Relaxed structures from a DFT study of N on P's site next to a vacancy of Ga in GaP (F-43m)

They can include metastable forms and reference structures, such as a clean host or a free molecule. Learned potentials proposed many of the starting structures, and made any amorphous part.

A periodic cell (Ga127NP127, charge -1, net moment 2 μB), relaxed in r2SCAN:
255
Lattice="-10.9039 10.9039 10.9039 10.9039 -10.9039 10.9039 10.9039 10.9039 -10.9039" pbc="T T T"
Ga 8.24 10.851 -8.174
P 12.166 6.854 -6.854
P 9.581 9.439 -6.856
P 6.806 6.806 -6.806
P 6.842 12.243 -6.824
Ga 10.899 5.47 -5.47
Ga 16.346 5.457 -5.456
Ga 8.196 8.174 -5.471
Ga 13.577 8.175 -5.514
Ga 5.462 10.905 -5.455
Ga 10.9 10.85 -5.515
Ga 8.182 13.621 -5.456
Ga 5.446 16.359 -5.442
P 6.815 4.09 -4.089
P 12.263 4.094 -4.094
P 9.531 6.806 -4.081
P 14.968 6.824 -4.117
P 6.819 9.538 -4.094
P 12.262 9.537 -4.099
P 9.55 12.243 -4.117
P 4.093 12.272 -4.087
Ga 5.455 2.729 -2.729
Ga 10.904 2.729 -2.729
Ga 16.37 2.719 -2.719
Ga 8.176 5.451 -2.722
Ga 13.631 5.455 -2.736
Ga 5.454 8.178 -2.729
Ga 10.902 8.176 -2.736
Ga 2.726 10.908 -2.726
Ga 8.181 10.905 -2.736
Ga 5.445 13.644 -2.719
Ga 2.709 16.419 -2.664
P 1.372 1.353 -1.353
P 6.825 1.369 -1.369
P 12.268 1.364 -1.363
P 17.736 1.353 -1.353
P 4.095 4.1 -1.369
P 9.543 4.089 -1.36
P 14.997 4.087 -1.367
P 1.359 6.815 -1.361
P 6.815 6.818 -1.36
P 12.269 6.816 -1.365
P 4.089 9.543 -1.363
P 9.541 9.543 -1.365
P 1.362 12.272 -1.362
P 6.813 12.272 -1.367
P 4.078 15.01 -1.353
P 1.368 17.808 -1.274
Ga 5.445 0.017 -0.017
Ga 10.902 0 0
Ga 16.367 -0.007 0.007
Ga 2.743 2.719 -0.017
Ga 8.18 2.728 0.001
Ga 13.633 2.726 0
Ga 0.004 5.442 0.005
Ga 5.453 5.454 0.001
Ga 10.907 5.454 -0.001
Ga 2.726 8.177 0
Ga 8.179 8.182 -0.001
Ga 5.452 10.908 0
Ga 2.718 13.642 0.007
Ga -0.005 16.42 0.054
Ga 0.274 -0.159 0.159
N 1.597 -1.129 1.129
P 6.801 -1.36 1.36
P 12.269 -1.363 1.363
P 17.728 -1.367 1.367
P -1.275 1.275 1.357
P 4.079 1.353 1.353
P 9.54 1.362 1.366
P 14.997 1.362 1.363
P 1.365 4.075 1.36
P 6.813 4.087 1.364
P 12.269 4.088 1.365
P 4.087 6.815 1.366
P 9.541 6.816 1.364
P 1.363 9.543 1.363
P 6.814 9.543 1.365
P -1.363 12.27 1.361
P 4.087 12.272 1.363
P 1.358 15.003 1.367
P -1.322 17.761 1.466
Ga 2.566 -0.159 2.452
Ga 5.424 -2.726 2.726
Ga 10.901 -2.725 2.726
Ga 16.365 -2.728 2.728
Ga 8.167 -0.005 2.721
Ga 13.631 0.005 2.731
Ga 0 2.698 2.726
Ga 5.436 2.711 2.709
Ga 10.902 2.727 2.729
Ga 16.375 2.712 2.727
Ga -2.724 5.443 2.727
Ga 2.721 5.442 2.721
Ga 13.635 5.449 2.728
Ga 8.176 5.451 2.727
Ga 0 8.176 2.726
Ga 5.452 8.177 2.729
Ga 10.904 8.179 2.728
Ga 2.731 10.906 2.731
Ga 8.174 10.91 2.728
Ga -0.002 13.64 2.728
Ga 5.438 13.65 2.727
Ga -2.708 16.375 2.73
Ga 2.673 16.418 2.729
P 4 -1.357 4
P 1.368 1.275 4
P 6.806 -4.084 4.084
P 12.266 -4.088 4.089
P 9.538 -1.36 4.091
P 14.995 -1.361 4.089
P 6.802 1.359 4.082
P 12.269 1.374 4.1
P -1.358 4.081 4.084
P 4.084 4.077 4.082
P 9.539 4.089 4.094
P 15.003 4.083 4.091
P -4.09 6.811 4.09
P 1.365 6.812 4.09
P 6.814 6.814 4.094
P 12.269 6.814 4.092
P -1.363 9.54 4.088
P 4.099 9.544 4.1
P 9.539 9.544 4.092
P 1.365 12.269 4.089
P 6.809 12.277 4.091
P -1.373 14.985 4.098
P 4.065 15.021 4.08
Ga 8.169 -2.727 5.449
Ga 5.39 -0.016 5.389
Ga 2.709 2.664 5.389
Ga 8.168 2.721 5.449
Ga -0.001 5.443 5.449
Ga 5.446 5.442 5.449
Ga -5.451 10.904 5.45
Ga 2.727 13.64 5.449
Ga 10.903 -5.453 5.454
Ga 16.352 -5.453 5.453
Ga 13.63 -2.722 5.45
Ga 10.901 0.006 5.455
Ga 13.629 2.745 5.471
Ga 10.903 5.455 5.461
Ga -2.728 8.177 5.454
Ga 2.732 8.176 5.455
Ga 8.18 8.177 5.461
Ga 0.003 10.905 5.45
Ga 5.471 10.904 5.471
Ga -2.728 13.626 5.453
Ga 8.18 13.625 5.462
P 6.812 -6.814 6.814
P 12.266 -6.817 6.817
P 9.536 -4.09 6.816
P 14.989 -4.086 6.815
P 6.783 -1.356 6.782
P 12.265 -1.361 6.816
P 4.078 1.353 6.798
P 9.539 1.374 6.821
P -4.088 4.086 6.814
P 1.369 4.057 6.782
P 6.816 4.09 6.818
P 12.273 4.122 6.847
P -6.82 6.822 6.827
P -1.365 6.811 6.815
P 4.099 6.813 6.821
P 9.545 6.82 6.824
P -4.091 9.54 6.817
P 1.365 9.539 6.816
P 6.848 9.548 6.847
P -1.361 12.264 6.815
P 4.093 12.271 6.817
Ga 10.921 -8.193 8.193
Ga 8.18 -5.462 8.183
Ga 13.629 -5.45 8.176
Ga 5.438 -2.726 8.158
Ga 10.9 -2.727 8.178
Ga 2.718 -0.007 8.166
Ga 8.158 0 8.159
Ga -0.001 2.712 8.158
Ga 5.445 2.719 8.164
Ga 10.903 2.746 8.192
Ga 2.725 5.433 8.159
Ga -2.736 5.455 8.183
Ga 8.182 5.457 8.187
Ga -5.468 8.195 8.193
Ga -0.001 8.175 8.178
Ga 5.471 8.177 8.192
Ga 10.904 8.178 8.206
Ga -8.161 10.921 8.185
Ga -2.724 10.904 8.176
Ga 2.73 10.904 8.178
Ga 8.24 10.887 8.24
P 9.547 -6.827 9.545
P 6.809 -4.09 9.531
P 4.087 -1.363 9.536
P 9.529 -1.36 9.53
P 1.362 1.362 9.536
P 6.813 1.367 9.536
P -1.365 4.083 9.53
P 4.093 4.087 9.536
P -4.102 6.822 9.545
P 1.365 6.804 9.53
P -1.364 9.538 9.542
P 4.094 9.541 9.542
P 9.55 4.117 9.566
P 6.843 6.824 9.565
P 9.629 9.547 9.63
P -6.825 9.551 9.551
Ga 8.24 -8.24 10.921
Ga 5.471 -5.471 10.904
Ga 2.731 -2.731 10.902
Ga 8.174 -2.728 10.898
Ga -0.005 0.005 10.902
Ga 5.452 0.001 10.9
Ga 10.899 0.002 10.899
Ga -2.746 2.745 10.904
Ga 2.726 2.726 10.9
Ga 8.181 2.737 10.903
Ga -0.003 5.449 10.898
Ga -5.514 5.515 10.92
Ga 5.462 5.455 10.903
Ga -2.737 8.183 10.909
Ga 2.727 8.173 10.899
Ga 8.241 8.174 10.958
Ga -8.338 8.452 11.063
P 6.848 -6.847 12.26
P 4.099 -4.1 12.264
P 9.539 -4.091 12.264
P 1.363 -1.363 12.265
P 6.814 -1.365 12.265
P -1.374 1.374 12.264
P 4.089 1.364 12.265
P -4.121 4.122 12.26
P 1.361 4.088 12.265
P 6.819 4.094 12.271
P -1.366 6.814 12.264
P 4.091 6.816 12.265
P -6.904 6.904 12.261
Ga 5.452 -2.729 13.631
Ga 2.726 0 13.631
Ga 8.179 0.001 13.626
Ga -0.003 2.726 13.631
Ga 5.454 2.729 13.63
Ga -2.735 5.455 13.631
Ga 2.726 5.454 13.626
P 4.087 -1.366 14.993
P 1.359 1.362 14.993
P 6.815 1.36 14.99
P -1.368 4.089 14.994
P 4.085 4.089 14.99
Ga 2.721 -2.721 16.366
Ga 0.004 -0.005 16.366
Ga 2.725 2.728 16.354
P 1.365 -1.36 17.733
P -1.357 1.359 17.731
P 4.095 1.369 17.708

A periodic cell (Ga127NP127, charge -2, net moment 1 μB), relaxed in r2SCAN:
255
Lattice="-10.9039 10.9039 10.9039 10.9039 -10.9039 10.9039 10.9039 10.9039 -10.9039" pbc="T T T"
P 9.54 12.261 -9.541
Ga 8.175 10.893 -8.171
P 9.539 9.528 -6.816
P 6.807 12.261 -6.806
Ga 8.172 8.159 -5.452
Ga 13.611 8.154 -5.47
Ga 10.898 10.894 -5.457
Ga 5.46 5.455 -5.449
Ga 5.432 10.904 -5.432
P 12.258 4.106 -4.089
P 4.085 6.818 -4.087
P 9.544 6.804 -4.096
P 14.988 6.811 -4.093
P 6.809 9.538 -4.087
P 12.263 9.533 -4.096
P 4.059 12.262 -4.06
Ga 5.451 2.734 -2.732
Ga 13.621 5.448 -2.73
Ga 2.719 5.465 -2.717
Ga 8.168 5.456 -2.737
Ga 5.435 8.189 -2.717
Ga 10.894 8.169 -2.735
Ga 2.66 10.93 -2.661
Ga 8.173 10.903 -2.727
Ga 5.445 13.638 -2.726
Ga 2.728 16.359 -2.717
P 6.81 1.365 -1.364
P 12.266 1.363 -1.364
P 4.081 4.092 -1.361
P 9.536 4.09 -1.368
P 14.991 4.088 -1.362
P 6.806 6.821 -1.361
P 12.262 6.815 -1.362
P 9.539 9.54 -1.364
P 4.071 9.557 -1.353
P 6.813 12.269 -1.367
P 4.088 14.988 -1.368
P 1.291 12.277 -1.272
P 1.352 17.684 -1.336
Ga 2.721 2.728 0.001
Ga 8.172 2.733 -0.004
Ga 13.631 2.721 -0.001
Ga 10.898 5.449 -0.004
Ga -0.007 5.466 0.006
Ga 5.429 5.475 0.003
Ga 16.353 5.451 -0.002
Ga 2.662 8.246 0.015
Ga 8.172 8.181 0.001
Ga 13.625 8.176 -0.003
Ga 5.439 10.92 0.009
Ga 2.67 13.705 0.045
Ga 5.44 16.36 -0.009
Ga 2.726 19.063 -0.006
Ga 0.006 21.797 -0.002
Ga 0.068 16.247 0.094
P 4.079 12.288 1.347
P 6.813 -1.363 1.362
P 4.085 1.362 1.363
P 9.54 1.364 1.361
P 14.997 1.358 1.365
P 1.36 4.094 1.364
P 6.801 4.101 1.361
P 12.267 4.089 1.363
P 9.538 6.816 1.364
P 4.053 6.851 1.359
P 6.81 9.546 1.363
P 1.274 9.635 1.354
P 6.809 14.994 1.359
P -1.347 17.668 1.38
P 4.082 17.708 1.367
P 1.361 20.432 1.362
P 1.283 14.836 1.507
Ga 10.906 -2.727 2.727
Ga 2.72 -0.01 2.721
Ga 8.176 0 2.725
Ga 13.634 -0.006 2.731
Ga -0.001 2.726 2.725
Ga 5.448 2.728 2.726
Ga 10.903 2.726 2.728
Ga 16.357 2.726 2.73
Ga -2.72 5.466 2.72
Ga 2.722 5.464 2.728
Ga 8.171 5.455 2.728
Ga 13.631 5.454 2.726
Ga 0 8.216 2.727
Ga 5.434 8.194 2.728
Ga 10.904 8.177 2.729
Ga 8.176 10.9 2.732
Ga 2.677 10.965 2.711
Ga 5.436 13.63 2.727
Ga 2.667 16.293 2.663
Ga 0.001 19.047 2.728
Ga -2.633 16.247 2.794
P -1.372 9.635 4.001
P -3.999 12.277 4.018
P -1.22 14.836 4.01
P 12.271 -4.088 4.091
P 4.081 -1.371 4.085
P 9.543 -1.361 4.089
P 14.998 -1.374 4.09
P 1.361 1.36 4.088
P 6.812 1.364 4.09
P 12.268 1.362 4.091
P -1.362 4.094 4.086
P 4.088 4.094 4.091
P 9.537 4.09 4.092
P 14.994 4.091 4.092
P 1.358 6.829 4.084
P 6.805 6.821 4.091
P 12.268 6.816 4.094
P 9.538 9.53 4.101
P 4.063 9.569 4.077
P 1.35 12.335 4.077
P 6.813 12.267 4.089
P 4.089 15.01 4.081
P -4.063 17.684 4.079
P 1.36 17.687 4.086
Ga 8.175 -2.728 5.448
Ga 5.442 -0.007 5.446
Ga -2.726 2.728 5.448
Ga -5.444 5.465 5.446
Ga 0.001 5.464 5.448
Ga -2.711 8.246 5.389
Ga 2.721 8.195 5.448
Ga -5.387 10.93 5.387
Ga 5.442 10.905 5.45
Ga -0.015 10.965 5.404
Ga -2.682 13.705 5.396
Ga 2.71 13.658 5.437
Ga -0.064 16.293 5.394
Ga 5.447 16.352 5.444
Ga 10.904 -5.45 5.454
Ga 13.624 -2.717 5.464
Ga 10.897 0.007 5.463
Ga 2.725 2.724 5.452
Ga 8.179 2.72 5.463
Ga 13.627 2.729 5.463
Ga 5.458 5.449 5.464
Ga 10.905 5.448 5.464
Ga 8.18 8.157 5.475
Ga 8.176 13.625 5.453
P 12.27 -6.813 6.817
P 9.54 -4.085 6.817
P 6.806 -1.369 6.804
P 12.259 -1.354 6.827
P -1.364 1.362 6.812
P 4.088 1.362 6.815
P 9.537 1.362 6.828
P -4.087 4.092 6.808
P 1.364 4.094 6.815
P 6.82 4.083 6.83
P 12.263 4.086 6.825
P -6.813 6.818 6.812
P 4.087 6.821 6.814
P 9.535 6.781 6.85
P -1.368 6.851 6.78
P 6.811 9.536 6.819
P 12.267 9.53 6.821
P -4.08 9.557 6.798
P 1.35 9.569 6.79
P -6.786 12.262 6.786
P -1.379 12.288 6.805
P 4.082 12.275 6.809
P 9.542 12.262 6.82
P -4.094 14.988 6.815
Ga 10.907 -8.178 8.18
Ga 8.176 -5.453 8.176
Ga 5.443 -2.732 8.17
Ga 10.884 -2.705 8.193
Ga 2.719 -0.007 8.169
Ga 8.159 -0.013 8.186
Ga 0 2.728 8.175
Ga 5.466 2.707 8.193
Ga 10.904 2.725 8.212
Ga 2.737 5.449 8.184
Ga 8.204 5.383 8.25
Ga -2.724 5.475 8.155
Ga -5.443 8.189 8.161
Ga 0.001 8.194 8.161
Ga 5.464 8.16 8.191
Ga 10.913 8.151 8.198
Ga -8.159 10.904 8.159
Ga -2.718 10.92 8.166
Ga 2.723 10.906 8.169
Ga 8.181 10.892 8.185
Ga 0 13.63 8.163
Ga 5.449 13.629 8.176
P 9.542 -6.813 9.543
P 6.808 -4.095 9.535
P 12.256 -4.073 9.546
P 4.077 -1.369 9.533
P 1.363 1.364 9.539
P -1.366 4.101 9.528
P 4.103 4.083 9.547
P -4.088 6.821 9.532
P 1.365 6.821 9.532
P -6.814 9.538 9.536
P -1.363 9.546 9.537
P 4.092 9.536 9.537
P 9.542 9.524 9.549
P -9.533 12.261 9.533
P 6.815 12.262 9.542
P 9.534 -1.345 9.551
P 6.827 1.359 9.553
P 9.55 4.006 9.638
P 6.829 6.793 9.556
Ga 8.179 -8.179 10.906
Ga 8.161 -2.708 10.887
Ga -0.002 0 10.903
Ga 5.459 -0.013 10.885
Ga -2.731 2.733 10.898
Ga 2.736 2.72 10.906
Ga 5.523 5.383 10.93
Ga 0.002 5.455 10.898
Ga 8.204 8.137 10.931
Ga -2.726 8.181 10.899
Ga 2.748 8.157 10.907
Ga -5.454 10.903 10.9
Ga 0.005 10.9 10.902
Ga 5.458 10.892 10.908
Ga 10.638 0.178 11.06
Ga 8.343 2.467 11.07
N 9.296 1.121 12.023
P 6.817 -6.813 12.269
P 4.09 -4.085 12.267
P 9.538 -4.068 12.264
P 1.362 -1.361 12.269
P 6.825 -1.345 12.261
P -1.366 1.365 12.267
P 4.101 1.362 12.264
P 6.911 4.006 12.276
P 1.365 4.09 12.264
P -1.362 6.816 12.265
P 4.123 6.781 12.262
P 1.374 9.53 12.265
P 6.822 9.524 12.268
Ga 8.333 0.178 13.365
Ga 5.466 -2.705 13.611
Ga 2.736 0.007 13.623
Ga 0.001 2.726 13.63
Ga 5.485 2.725 13.631
Ga -2.731 5.449 13.625
Ga 2.737 5.448 13.632
Ga -5.462 8.169 13.621
Ga 5.471 8.151 13.64
P 6.819 -4.073 14.983
P 4.101 -1.354 14.986
P 1.365 1.362 14.995
P -1.364 4.089 14.994
P 4.098 4.086 14.99
P -4.089 6.815 14.988
Ga 2.737 -2.717 16.351
Ga 0.004 -0.006 16.361
Ga 2.736 2.729 16.353
P -4.089 4.088 17.717

A periodic cell (Ga127NP127, charge -3), relaxed in r2SCAN:
255
Lattice="-10.9039 10.9039 10.9039 10.9039 -10.9039 10.9039 10.9039 10.9039 -10.9039" pbc="T T T"
Ga 11.154 8.353 -8.353
Ga 8.253 10.987 -8.255
P 9.612 9.554 -6.914
P 6.834 6.831 -6.831
P 12.267 6.833 -6.832
P 6.825 12.259 -6.822
Ga 5.471 5.466 -5.466
Ga 10.925 5.471 -5.47
Ga 8.246 8.206 -5.526
Ga 5.464 10.916 -5.46
P 6.818 4.093 -4.093
P 12.268 4.091 -4.09
P 4.097 6.816 -4.095
P 9.549 6.823 -4.105
P 6.847 9.538 -4.123
P 4.089 12.27 -4.085
Ga 5.438 2.731 -2.731
Ga 10.905 2.727 -2.727
Ga 16.382 2.704 -2.704
Ga 2.733 5.437 -2.73
Ga 13.638 5.445 -2.721
Ga 8.184 5.462 -2.74
Ga 5.474 8.181 -2.749
Ga 10.911 8.183 -2.739
Ga 2.726 10.907 -2.724
Ga 8.182 10.908 -2.74
Ga 5.441 13.644 -2.719
Ga 2.698 16.43 -2.657
P 6.8 1.36 -1.36
P 12.269 1.363 -1.362
P 17.748 1.358 -1.357
P 4.081 4.079 -1.355
P 9.536 4.09 -1.365
P 15 4.083 -1.359
P 1.364 6.805 -1.363
P 6.818 6.814 -1.365
P 12.266 6.815 -1.363
P 4.098 9.537 -1.373
P 9.542 9.541 -1.367
P 1.362 12.271 -1.361
P 6.814 12.269 -1.367
P 4.08 15.009 -1.354
P 1.349 17.818 -1.291
Ga 2.648 2.65 -0.083
Ga 5.409 0 0
Ga 10.903 0 0
Ga 16.389 0 0
Ga 8.163 2.722 -0.003
Ga 13.639 2.723 0.006
Ga 0 5.418 0.001
Ga 5.443 5.439 -0.012
Ga 10.901 5.451 0
Ga 2.728 8.168 -0.008
Ga 8.179 8.177 -0.003
Ga -0.001 10.904 0
Ga 5.452 10.904 -0.002
Ga 2.72 13.643 0.008
Ga -0.001 16.398 0
P 6.797 -1.365 1.365
P 12.271 -1.362 1.362
P 17.754 -1.354 1.354
P 3.989 1.291 1.35
P 9.536 1.361 1.363
P 15.003 1.363 1.365
P 1.353 4.053 1.354
P 6.78 4.057 1.366
P 12.267 4.089 1.366
P -1.364 6.805 1.365
P 4.084 6.805 1.361
P 9.53 6.805 1.367
P 1.361 9.536 1.362
P 6.814 9.539 1.364
P -1.362 12.271 1.363
P 4.089 12.268 1.363
P 1.364 15.01 1.365
P -1.292 17.818 1.35
N 1.615 -1.615 1.615
Ga 2.55 -0.251 2.551
Ga -0.084 2.65 2.649
Ga 5.436 -2.741 2.741
Ga 10.906 -2.726 2.726
Ga 16.387 -2.7 2.7
Ga 8.164 -0.008 2.721
Ga 13.639 0.008 2.729
Ga 5.377 2.657 2.698
Ga 10.9 2.724 2.727
Ga 16.37 2.73 2.734
Ga -2.731 5.437 2.734
Ga 2.699 5.421 2.7
Ga 8.154 5.429 2.723
Ga 13.626 5.458 2.736
Ga -0.009 8.168 2.729
Ga 5.445 8.168 2.723
Ga 10.895 8.175 2.736
Ga -2.725 10.907 2.727
Ga 2.725 10.901 2.726
Ga 8.18 10.898 2.736
Ga 0.007 13.643 2.721
Ga 5.459 13.625 2.735
Ga -2.657 16.43 2.698
Ga 2.741 16.371 2.741
P 1.349 1.291 3.99
P 6.822 -4.096 4.096
P 12.268 -4.089 4.089
P 4.071 -1.364 4.072
P 9.54 -1.363 4.089
P 15.002 -1.361 4.085
P 6.798 1.355 4.081
P 12.27 1.373 4.099
P -1.356 4.079 4.082
P 4.072 4.069 4.073
P 9.538 4.085 4.09
P 14.992 4.095 4.097
P -4.096 6.816 4.097
P 1.36 6.805 4.085
P 6.808 6.807 4.088
P 12.264 6.819 4.099
P -1.374 9.537 4.099
P 4.088 9.539 4.089
P 9.54 9.539 4.1
P -4.086 12.27 4.09
P 1.362 12.268 4.089
P 6.82 12.263 4.097
P -1.355 15.009 4.081
P 4.095 14.985 4.096
Ga 2.741 -2.741 5.437
Ga 13.639 -2.723 5.446
Ga -0.001 0 5.41
Ga 5.433 -0.022 5.433
Ga -2.731 2.731 5.439
Ga 2.698 2.657 5.378
Ga 8.163 2.72 5.442
Ga -0.013 5.439 5.444
Ga 5.437 5.432 5.438
Ga 2.722 8.168 5.446
Ga -2.72 13.644 5.442
Ga 5.463 -5.464 5.464
Ga 10.916 -5.463 5.463
Ga 8.183 -2.734 5.459
Ga 10.904 0.002 5.453
Ga 13.626 2.75 5.475
Ga -5.467 5.466 5.472
Ga 10.891 5.461 5.465
Ga -2.75 8.181 5.475
Ga 8.173 8.17 5.467
Ga -5.461 10.916 5.465
Ga -0.003 10.904 5.453
Ga 5.462 10.891 5.463
Ga 2.734 13.625 5.459
P 6.823 -6.824 6.824
P 12.261 -6.826 6.826
P 4.095 -4.096 6.823
P 9.544 -4.097 6.821
P 1.364 -1.365 6.798
P 6.813 -1.365 6.814
P 12.269 -1.364 6.815
P -1.361 1.36 6.801
P 4.08 1.355 6.799
P 9.539 1.367 6.814
P -4.094 4.093 6.819
P 1.365 4.057 6.781
P 6.81 4.085 6.811
P 12.269 4.123 6.848
P -6.832 6.831 6.835
P -1.366 6.814 6.819
P 4.088 6.807 6.809
P 9.548 6.822 6.825
P -4.124 9.538 6.848
P 1.363 9.539 6.815
P 6.825 9.547 6.826
P -6.823 12.259 6.825
P -1.368 12.269 6.814
P 4.096 12.263 6.821
Ga 8.199 -5.479 8.2
Ga 5.459 -2.734 8.183
Ga 10.909 -2.735 8.181
Ga 2.72 -0.008 8.165
Ga 8.176 -0.002 8.177
Ga -0.004 2.722 8.164
Ga 5.441 2.72 8.164
Ga 10.9 2.74 8.182
Ga 2.722 5.429 8.155
Ga -2.741 5.462 8.185
Ga 8.173 5.465 8.173
Ga -5.527 8.206 8.247
Ga -0.004 8.177 8.18
Ga 5.467 8.17 8.174
Ga -2.741 10.908 8.182
Ga 2.735 10.898 8.181
Ga 10.974 -8.252 8.252
Ga 10.82 8.255 8.254
Ga 8.251 10.833 8.252
Ga -8.256 10.987 8.254
P 9.546 -6.844 9.547
P 6.82 -4.097 9.545
P 4.089 -1.363 9.54
P 9.541 -1.366 9.542
P 1.362 1.361 9.537
P 6.814 1.367 9.539
P -1.365 4.09 9.537
P 4.089 4.085 9.539
P 9.543 4.103 9.544
P -4.106 6.823 9.55
P 1.366 6.805 9.531
P 6.825 6.822 9.549
P -1.368 9.541 9.543
P 4.099 9.539 9.541
P -6.915 9.554 9.613
P 12.135 -9.667 9.668
P 9.667 9.672 9.668
Ga 8.253 8.255 10.821
Ga 5.462 -5.463 10.917
Ga 2.725 -2.726 10.907
Ga 8.18 -2.735 10.91
Ga -0.001 0 10.904
Ga 5.452 0.002 10.904
Ga -2.728 2.727 10.906
Ga 2.726 2.724 10.901
Ga 8.182 2.74 10.9
Ga -5.471 5.471 10.926
Ga 0 5.451 10.902
Ga 5.464 5.46 10.892
Ga -2.74 8.183 10.912
Ga 2.735 8.175 10.896
Ga 8.251 -8.252 10.975
Ga -8.354 8.353 11.155
P 9.667 -9.667 12.136
P 6.825 -6.826 12.261
P 4.088 -4.089 12.269
P 1.361 -1.362 12.272
P 6.814 -1.364 12.27
P -1.363 1.363 12.27
P 4.098 1.373 12.271
P -4.091 4.091 12.269
P 1.365 4.089 12.268
P 6.847 4.123 12.27
P -6.833 6.833 12.268
P -1.364 6.815 12.267
P 4.098 6.819 12.265
Ga 5.445 -2.723 13.64
Ga 2.728 0.008 13.64
Ga 0.005 2.723 13.64
Ga 5.474 2.75 13.627
Ga -2.721 5.445 13.638
Ga 2.735 5.458 13.627
P 4.084 -1.361 15.003
P 1.364 1.363 15.003
P -1.36 4.083 15.001
P 4.097 4.095 14.992
Ga 2.699 -2.7 16.388
Ga 0 0 16.39
Ga -2.705 2.704 16.383
Ga 2.733 2.731 16.371
P -1.358 1.358 17.748
P 1.353 -1.354 17.755
